Q: What does GGA-PBEsol give for the (100) surface of Li2InSbSe4 (I-4m2) (8.4 Å film)?
A: The electron affinity is 4.59 eV.

Task: estimate the DFT-LDA result for Sc3RhNi2 (P4/mmm).
Answer: density of states within about 0.2 eV of the Fermi energy 0.541 states/eV per atom

Q: What does HISS give for a (010)-oriented SrZn2F6 surface (C2/m) (8.0 Å film)?
A: The electron affinity is 1.96 eV.

Q: What does SevenNet-0 (machine-learned potential) give for ordered K0.5Li0.5NbO3 (R3)?
A: The E_form is -2.46 eV atom⁻¹.

Q: What does PET-MAD-S 1.6 (machine-learned potential) give for Hf2B3 (Cmcm)?
A: The Voigt–Reuss–Hill shear modulus is 186.4 GPa, the VRH Young's modulus is 417.7 GPa, the VRH Poisson's ratio is 0.120, the longitudinal acoustic velocity (polycrystalline average) is 6.061 km s⁻¹, the transverse acoustic velocity v_T in polycrystalline form is 3.981 km s⁻¹ and the elastic Debye temperature θ_D is 583.8 K.

Q: What does GGA-PBEsol give for VCr4Ir5 (P4/mmm)?
A: The density of states within about 0.4 eV of the Fermi energy is 1.027 states/eV per atom, the Voigt–Reuss–Hill shear modulus is 184.8 GPa, the VRH Young's modulus is 467.1 GPa, the elastic stiffness c11 is 682.5 GPa, the elastic stiffness c12 is 83.63 GPa and the elastic stiffness c13 is 232.2 GPa.

Q: What does optPBE-vdW give for Si substituting for Ga (next to 1 P and 3 Sb) in InGa4P2Sb3 (Cm) (1 in 12)?
A: The density of states within about 0.4 eV of the Fermi energy is 0.187 states/eV per atom.

Task: estimate the GGA-PBEsol result for the (110) surface of CoNiCuAl (F-43m) (4.0 Å film).
Answer: density of states within about 0.2 eV of the Fermi energy 1.217 states/eV per atom, spin polarisation of the electronic states near the Fermi level -62.33 % and largest local magnetic moment (spin contribution) 1.146 μ_B

Q: What does mBEEF give for Pt at the Ni position (Pt_Ni) in NbIrNiZn (I-4m2) (1 in 8) (remark: doubtful: it includes the strain energy of another functional's geometry)?
A: The substitution energy is -0.66 eV.

Task: estimate the AM05 result for RhPt2Cu5 (I4/mmm) (remark: doubtful: it includes the strain energy of another functional's geometry).
Answer: E_form -0.05 eV atom⁻¹

Q: What does optB88-vdW give for Ge at the N position (Ge_N) (site 2 of 2) in orthorhombic MgSiN2 (1 in 16)?
A: The net spin magnetic moment per cell is 0.998 μ_B and the largest local magnetic moment (spin contribution) is 0.305 μ_B.

Q: What does GGA-PBEsol give for B substituting for C in Ta3ZnC2 (P63/mmc) (1 in 16)?
A: The substitution energy is 0.18 eV.